DFT results

Task: estimate the PBEsol result for theta-tantalum mononitride ((0001) biaxial strain, ε = +1%).
Answer: out-of-plane strain ε$_⊥$ for the (0001) orientation -0.359 %

Q: What does MACE-MPA-0 (machine-learned potential) give for SiGe (Ama2) (+2% uniaxial strain along [010])?
A: The frequency of the lowest Γ-point optical mode (negative values denote imaginary frequencies) is 82.78 cm-1.

Q: What does PBE give for cubic NaTaO3 (Pm-3m)?
A: The cell parameter a is 3.982 Å, the calculated density is 6.624 g/cm3, the nearest-neighbor distance averaged over all atoms is 2.156 Å, the minimum first-shell distance around Na is 2.816 Å and the d$_{max}$ from Na to its first coordination shell is 2.816 Å.
When it is measured, a = 3.88 Å (perovskite). When NaTaO3 (Pnma) is measured, the density is 7.127 g/cm³ (single crystal).

Q: What does PET-OMat-S (machine-learned potential) give for the yttrium scandium nitride YSc$_2$N$_3$ (I4/mmm) ((001) in-plane biaxial strain of +2.4%, no out-of-plane cell relaxation) (remark: without LO-TO splitting)?
A: The highest phonon wavenumber at q = 0 (without LO–TO splitting) is 563 cm-1.

Task: estimate the PBE result for La2ScTiO6 (P4/mmm) (remark: doubtful: it includes the strain energy of another functional's geometry).
Answer: E$_{form}$ -3.35 eV/atom

Task: estimate the PET-OMat-S (machine-learned potential) result for InTl2GaSe4 (P2/m).
Answer: compression modulus 41 GPa

Q: What does PBE give for ordered ZnS$_{0.5}$Se$_{0.5}$ (P4/mmm) (remark: doubtful)?
A: The ⟨v$_F$⟩ is 4.097 10⁵ m/s.

Q: What does LDA give for NiAsSe$_3$ (C2/m) (+4.5% shear, axes [100] and [010])?
A: The density of states within about 0.2 eV of the Fermi energy is 0.603 states/eV per atom.

Q: What does r2SCAN give for the hafnium titanium vanadium sulfide HfTi$_2$VS$_8$ (Pmmm)?
A: The total magnetic moment per atom is 0.09 μB per atom.

Q: What does LAK give for Ba2HfNbO6 (P4/mmm) (at 8 GPa)?
A: The density of states within about 0.2 eV of the Fermi energy is 0.223 states/eV per atom.

Q: What does LDA give for Al3Nb3N8 (P-6)?
A: The calculated density is 4.154 g/cm3, the nearest-neighbor distance averaged over all atoms is 1.850 Å, the cell parameter a is 8.200 Å and the unit-cell parameter c is 3.239 Å.

Q: What does r2SCAN give for Ti3WAl8 (Amm2)?
A: The cell parameter a is 7.904 Å, the unit-cell edge length b is 3.891 Å, the unit-cell parameter c is 12.07 Å, the calculated density is 4.862 g/cm3 and the nearest-neighbor distance averaged over all atoms is 2.694 Å.

Task: estimate the PBEsol result for the magnesium cadmium zinc oxide MgCdZn$_2$O$_4$ (Amm2) (+0.75% shear, axes [001] and [010]).
Answer: nearest-neighbor distance averaged over all atoms 1.989 Å, minimum first-shell distance around Mg 1.978 Å and d$_{max}$ from Mg to its first coordination shell 2.021 Å

Task: estimate the rev-vdW-DF2 result for the platinum tin vanadium selenide PtSnV$_2$Se$_8$ (P3m1) ((0001) biaxial strain, ε = +1%).
Answer: volume 22.3 Å3/atom

Q: What does WC give for the yttrium scandium indium nitride YScInN$_3$ (I4mm) ((100) biaxial strain, ε = -1%)?
A: The hole effective mass (harmonic mean over directions) is 0.374 m₀.

Q: What does PBEsol give for Fe4C (Pm-3m) (on the lattice of Fe4N)?
A: The density of states within about 0.2 eV of the Fermi energy is 1.196 states/eV per atom, the spin polarization P close to the Fermi level is -38.54 % and the max. atomic spin moment m$_s$ is 2.836 μ_B.

Q: What does PBEsol give for In2GaAlS6 (P-6m2)?
A: The hole effective mass (harmonic mean over directions) is 0.800 m₀, the modulus of rigidity (Hill average) is 30.09 GPa, the Young's modulus E in the Hill approximation is 80.51 GPa, the elastic stiffness c11 is 117.0 GPa and the elastic stiffness c12 is 82.70 GPa.

Q: What does r2SCAN+D3(BJ)-ATM give for δ-molybdenum mononitride (P6$_3$mc) (-2% uniaxial deformation along [0001]) (remark: doubtful: the average over energy may be far from the value at the Fermi level itself, and can even change the other way)?
A: The density of states within about 0.4 eV of the Fermi energy is 0.351 states/eV per atom.

Q: What does rSCAN give for the strontium indium selenide SrIn$_2$Se$_4$ (Cccm)?
A: The hole effective mass (harmonic mean over directions) is 0.703 m₀.

Q: What does HSE06 give for a two-dimensional (2D) nanosheet of gallium(II) telluride (under an in-plane biaxial strain of +1.6%)?
A: The calculated band gap E$_g$ is 1.91 eV.

Q: What does r2SCAN give for the cobalt platinum nickel silicide CoPt$_2$NiSi$_4$ (Pm) ((001) biaxial strain, ε = +4.5%)?
A: The density of states within about 0.2 eV of the Fermi energy is 0.309 states/eV per atom.

Q: What does PBEsol give for anti-ThCr2Si2-type Er$_2$BiO$_2$ (pressurized to 4 GPa)?
A: The spin polarization P close to the Fermi level is -95.58 % and the max. atomic spin moment m$_s$ is 2.699 μ_B.

Task: estimate the PET-OMat-S (machine-learned potential) result for wurtzite aluminum antimonide ((10$\bar{1}$0) biaxial strain, ε = +1%).
Answer: elastic strain energy 1.859 meV atom⁻¹ and mean in-plane normal stress in the tension-positive convention 0.950 GPa

Task: estimate the MACE-MPA-0 (machine-learned potential) result for AlInGa4P4As2 (Cm) (+2% biaxial strain in the (100) plane).
Answer: elastic strain energy 8.806 meV atom⁻¹ and mean in-plane normal stress in the tension-positive convention 2.997 GPa